Computed values

crystal  space group  case  theory  remark  result
rhombohedral Mn1 Ni6 O8  R-3m  -0.5% biaxial strain in the (0001) plane  GGA-PBE  -  avg. in-plane stress (+ = tension) -1.261 GPa
orthorhombic O9 S1 W2  Cmmm  at 1.5 GPa  GGA-PBE  -  volume 13 A^3/atom
tetragonal Ge4 Pb1 Si2 Sn1  I-4  -  GGA-PBEsol  -  computed band gap E_g 0.0 eV
tetragonal Hf1 O6 Sn1 Sr2  I4/m  -  GGA-PBE  doubtful  directionally averaged hole effective mass (harmonic mean) 2.048 mₑ
monoclinic Ca1 H1 Mg1 N1  C2  -  GGA-PBEsol  doubtful: it includes the strain energy of another functional's geometry  configurational energy (I-4m2 ordering taken as zero) -67.26 meV/atom
trigonal Al3 As1 N1 P1  P3m1  -  SevenNet-l3i5 (machine-learned potential)  -  G_H 27.58 GPa; Young's modulus E in the Hill approximation 74.30 GPa; elastic constant C11 113.3 GPa; elastic constant C12 67.92 GPa; elastic constant C13 56.42 GPa; elastic constant C33 142.1 GPa
orthorhombic Cd1 Ni1 O4  Imma  at 6 GPa  LDA  -  density of states within about 0.4 eV of the Fermi energy 0.238 states/eV per atom
trigonal As1 Ga1 In1 Sb1  P3m1  +4.5% shear strain between [0001] and [1-100]  WC  doubtful: the gap is so narrow that the bands may be crossed or inverted  computed minimum vertical band gap 0.075 eV
HfTiVN3  C2/m  -  RPBE  doubtful: it includes the strain energy of another functional's geometry  configurational energy (Imm2 ordering taken as zero) 6.139 meV/atom
tetragonal Hf1 O8 Zr3  P-4m2  +2.4% uniaxial strain along [001]  GGA-PBE  -  unit cell dimension a 3.608 Å; lattice constant c 10.80 Å; density 6.849 g cm⁻³; average nearest-neighbor distance 2.067 Å; shortest O–neighbor distance in the first coordination shell 2.064 Å; longest O–neighbour distance in the first coordination sphere 2.070 Å
orthorhombic Al1 Cl2 Cr1 O2  Pmm2  -1.5% uniaxial strain along [010]  SCAN  -  electron effective mass 1.69 mₑ
rhombohedral Al2 C3 Hf5  R-3m  -3.6% biaxial strain in the (0001) plane  SCAN  doubtful  density of states within about 0.2 eV of the Fermi energy 0.280 states/eV per atom
monoclinic S3 Se3 Te2 V4  Pm  -  PBE+D3(BJ)  -  volume 19 A^3/atom
trigonal Cd1 Hg1 Se2  P3m1  -  PW91  -  volume 30 A^3/atom
trigonal Mg1 S4 Zn3  P3m1  +0.75% biaxial strain in the (0001) plane  r2SCAN+D3(BJ)  -  strain energy E_s 1.027 meV/atom; avg. in-plane stress (+ = tension) 1.085 GPa
rhombohedral Ag1 Al2 Ni1  R-3m  -  EAM (force field)  doubtful: it relaxed to a cell whose proportions differ from the given one's by over 8%; without LO-TO splitting  maximum zone-center phonon frequency (no LO-TO splitting) 279 cm-1
hexagonal Au2 Hg1 Si1  P-6m2  at 0.5 GPa  PET-OMat-S (machine-learned potential)  -  volume 20 A^3/atom
rhombohedral Hf2 N5 Ta3  R-3m  -  GGA-PBEsol  -  formation energy -1.4 eV/atom
CaSnSe2Te  -  sheet, on the lattice of PbSnSe2Te  rev-vdW-DF2  -  average nearest-neighbor distance 2.829 Å; thickness between the outermost atoms 7.216 Å; ⟨d⟩ from the Ca site to its 3 NNs 2.761 Å
trigonal Cu1 S2 Sc1  P3m1  -1.6% uniaxial strain along [0001]  GGA-PBEsol  -  total (electronic + ionic) dielectric constant 20
orthorhombic O4 Ta1 V1  Cmmm  on the lattice of TaWO4  GGA-PBE  doubtful  largest atomic spin magnetic moment 1.228 μB
cadmium(II) fluoride (CdF2)  -  2D form  GGA-PBE  -  computed band gap E_g 3.8 eV
monoclinic C2 Mo1 Re1 Se2  P2/m  -  r²SCAN  -  computed band gap E_g 0.0 eV
Li8HfO6  R-3  +2% uniaxial strain along [0001]  GGA-PBE  -  directionally averaged hole effective mass (harmonic mean) 1.562 mₑ; strain energy E_s 1.560 meV/atom; applied uniaxial stress (σ > 0 for tension) 3.049 GPa